First-principles data

[RPBE//rev-vdW-DF2] CH3CH(CH3)OH on the hfac-covered Ru(0001) surface (1.3 hfac nm⁻²), 1.59 nm² cell, hfac: hexafluoroacetylacetonate (remark: the same calculation in rev-vdW-DF2 missed its lab check on clean surfaces): adsorption energy (negative values indicate binding) = -0.28 eV